## wurtzite zinc oxide, Ruᵢ center
r2SCAN with HSE06 band edges results
remark: a lower state may be missing; less sure for a partly filled d or f shell; the host's gap may be too narrow
transition level above valence band (+2/+1): 2.12 eV
transition level below conduction band (+2/+1): 0.42 eV
transition level above valence band (+1/0): 2.42 eV
transition level below conduction band (+1/0): 0.12 eV

## diamond-cubic Ge (Fd-3m), interstitial Zn
G₀W₀@r2SCAN + r2SCAN relaxation energies results
remark: an unsure finite-size correction; a charge may not be stable; a lower state may be missing; spin-orbit coupling matters here, and is left out; not converged with the cell's size; not checked against measurements
transition level above valence band (+2/+1): 0.10 eV

## zircon-type hafnium silicate, B_O center
DD-RSH-CAM results
remark: a charge may not be stable
transition level above valence band (+3/+2): 4.86 eV
transition level below conduction band (+3/+2): 4.00 eV
transition level above valence band (+2/+1): 4.99 eV
transition level below conduction band (+2/+1): 3.87 eV

## HZO (Cmmm), Ti_Zr center
HSE06 results
remark: less sure for a partly filled d or f shell; the carriers may be the host's own; a charge may not be stable; the host's gap may be too narrow; this method missed its lab check
transition level above valence band (+2/0): 0.50 eV
transition level below conduction band (+2/0): 4.81 eV

## ScAl7N8 (Cm), Zr on Sc's site, an ordered alloy
DD-RSH-CAM results
remark: less sure for a partly filled d or f shell; a lower state may be missing; a charge may not be stable; this method missed its lab check
transition level above valence band (0/-1): 6.00 eV
transition level below conduction band (0/-1): 0.01 eV

## O on Cl's site in free-standing monolayer ZrNCl (β)
r2SCAN+rVV10+SOC results
remark: such values missed their lab check
transition level above valence band (+2/+1): -0.45 eV
transition level below conduction band (+2/+1): 2.64 eV
transition level relative to the vacuum level (+2/+1): -7.39 eV
transition level above valence band (+1/-1): 0.31 eV
transition level below conduction band (+1/-1): 1.88 eV
transition level relative to the vacuum level (+1/-1): -6.64 eV

## α-quartz SiO2 (P3221), B on Si's site next to C on Si's site, in its lowest form at each charge
DD-r2SCAN results
remark: the pair may not be bound; its two charges lie on unlike sites or axes; not checked against measurements
transition level above valence band (0/-1): 4.99 eV
pressure coefficient of the transition level's height above the valence band (0/-1): -235 meV/GPa
pressure coefficient of the transition level's depth below the conduction band (0/-1): 364 meV/GPa

## a vacancy of Se beside a vacancy of Se across the layer in free-standing monolayer 1T-PtSe2
r2SCAN+rVV10 results
remark: such values missed their lab check
transition level above valence band (+1/0): 0.20 eV
transition level below conduction band (+1/0): 1.37 eV
transition level relative to the vacuum level (+1/0): -5.75 eV
transition level above valence band (0/-1): 1.27 eV
transition level below conduction band (0/-1): 0.30 eV
transition level relative to the vacuum level (0/-1): -4.68 eV